Calculated properties

With PBE0-D3(BJ)/SMD//B3LYP-D4, we obtain for the aqueous oxidation of the Ge-Si bond of Ge(SiH3)2(OH)-SiH3 (a cluster model of SiGe) by H2O2 with NH3 (3 further explicit waters, etchant at 1 mol/L, its parts already together, multistep oxidation) (remark: this method missed its lab check; ωB97M-V's barriers for Ge and SiGe are far above those from measured etch rates) a largest free energy barrier at 25 °C measured from the reactants or any preceding minimum of 49.6 kJ mol⁻¹ and a lg(k/s⁻¹) per bond from Eyring theory at 25 °C and c(preassociated etchant) = 1 mol/L of 4.1.
With a mean-field microkinetic model on RPBE//rev-vdW-DF2 (worse than guessing on published processes), we obtain for thermal ALD of W on W(110) from WCl6, then O2, then CH3OH (doses: 10 Pa for 2 s then 100 Pa for 10 s then 100 Pa for 10 s, with 5 s purges) (remark: this model missed its lab check; saturation is unsure, as dense layers rebuild the surface; no growth of W, with solid WO3 favoured; that may be false, as this functional puts deposition too far uphill) a net W gain per ALD cycle at a substrate temperature of 100 °C of 0.00 atoms/nm², a net W gain per ALD cycle at a substrate temperature of 200 °C of 0.00 atoms/nm² and a net W gain per ALD cycle at a substrate temperature of 300 °C of 0.00 atoms/nm².
Calculations on a C atom (bonded to H, 2 C and Hf; one of 8 alike) of intact adsorbed Hf(MeCp)2Me(OMe) on surface-hydroxylated m-ZrO2(-111) (4.5 OH_br/nm²) (surface coverage 0.75 nm⁻²) with r2SCAN ΔSCF on r2SCAN+rVV10 geometries (remark: not checked against measurements) yield a core-level C 1s binding-energy shift (relative to C bonded to H, 2 C and Hf in gaseous Hf(MeCp)2Me(OMe), a mean over 8 such atoms) of -0.67 eV, an initial-state part of the C 1s shift (relative to C bonded to H, 2 C and Hf in gaseous Hf(MeCp)2Me(OMe), a mean over 8 such atoms) of 0.30 eV and a final-state (screening) part of the C 1s shift (relative to C bonded to H, 2 C and Hf in gaseous Hf(MeCp)2Me(OMe), a mean over 8 such atoms) of -0.97 eV.
Calculations on the etch step (*GeF)(*Si)2SiF + H(g) → (*Si)2SiHF + *GeF• (H• breaking the Si-Ge dimer bond, from the Si side) on (100) surface of Si0.5Ge0.5 in the 2×1 reconstruction with one F at each end of every dimer (at a site with one Si that starts bonded to F at 1.60, Si at 2.35, Si at 2.36 and Ge at 2.47 Å, whose 2.47 Å bond breaks, 1.22 nm² cell) with HSE06-D3(BJ)//r2SCAN+rVV10 (remark: not checked against measurements; one random arrangement of the alloy) yield a product energy relative to the separated reactants of -1.76 eV.
Calculations on the aqueous reaction between the NH2O⁻ anion and Si(OH)F2-CH2SiH3 (a cluster analogue of SiC or SiCO) that breaks the Si–C linkage (3 extra explicit H2O, [etchant] = 1 M, associative pathway) with PBE0-D3(BJ)/SMD//B3LYP-D4 (remark: this method missed its lab check) yield a ΔG‡(25 °C, largest rise from reactants or any earlier minimum, incl. off-path) of 113.9 kJ mol⁻¹ and a log10 of the pseudo-first-order Eyring rate constant per bond in s⁻¹ at 25 °C and 1 mol/L etchant of -7.2.
With B3LYP-D4/C-PCM, we obtain for transition state 1 in the aqueous-phase Si–O scission of the SiO2 model cluster SiF3-OSi(OH)3 by HF (1 further explicit water, etchant at 1 mol/L, associative path; at this point: Si-F forms and H transfer) a Si-O bond distance (bond to the leaving group) of 1.599 angstrom, an imaginary-mode frequency ν_i (magnitude) of 248 1/cm, a r(Si–F, forming) of 2.215 angstrom and an angle between the forming bond and the leaving-group bond of 83 degrees.
With binary-encounter-Bethe (BEB) theory on Hartree-Fock orbitals with an ωB97M-V threshold, we obtain for gaseous SiHMe(OEt) (name: ethoxohydrido(methyl)silicon) (remark: this method missed its lab check) a total electron ionization (EI) cross-section maximum of 13.2 Å².
Calculations on an O atom (bonded to 1 In and 2 Zn; to 1 In, 1 Ga and 2 Zn without the defect; 1.75 Å from the defect) at an O vacancy (charge +2; the missing O was bonded to 1 In, 1 Ga and 1 Zn; nearest metals Ga at 1.8 Å, Zn at 2.1 Å, In at 2.4 Å, Zn at 3.3 Å and In at 3.4 Å) in amorphous mixed oxide of indium, gallium and zinc in the atomic proportions 5:1:3 with HSE06 on r2SCAN geometries (remark: such values missed their lab check; a learned potential made the glass) yield an electric quadrupole coupling constant C_Q of the O-17 nucleus of 4.49 MHz.
With HSE06 ΔSCF on r2SCAN geometries, we obtain for the Hf(Al)–N(O) center in rhombohedral lanthanum aluminate (charge 0, atom: N with 1 Al at 1.86 Å, 1 Hf at 1.98 Å and 4 La at 2.51 to 2.91 Å, part of the defect) (remark: such values missed their lab check) a N 1s core-level binding energy shift relative to substitutional N on the O site in charge state -1 of 0.48 eV.
Calculations on a single interstitial Ru atom in a-ZrSiO4 (charge state -1, averaged over the lowest-energy site in each cell) with DFT (r2SCAN) (remark: this method missed its lab check; a learned potential made the glass) yield a shortest Ru–X distance (X = any atom) of 1.99 angstrom.
With HISS, we obtain for a near-interface Si vacancy in HfO2/Si(001) (in Si, 1.7 Å from interface 1 (upper Si(001) face in contact with HfO2), site coordinated by 4 Si) (remark: one site in one model; shallow levels aren't counted; the defect moves or rebonds away from this site; includes a wider rearrangement of the stack) an equilibrium defect charge for the Fermi level at E_C of Si of 0.00 e.
With r2SCAN+rVV10, we obtain for the ligand transfer F* + Si(CH3)3(NMe2) → NMe2* + SiF(CH3)3, which hands NMe2 to a top Ga atom (originally bonded to 3 F and 2 O) on fluorinated β-Ga2O3(010) with 11.6 F/nm² (1.37 nm^2 surface supercell) (remark: not checked against measurements; the surface is metastable, as it has a lower form) an E_ads of the reactant prior to reaction (more negative = stronger binding) of -1.85 eV, a ΔE (separated reactants → separated products) of -1.55 eV and a final-state energy before desorption, relative to the separated reactants of -1.28 eV.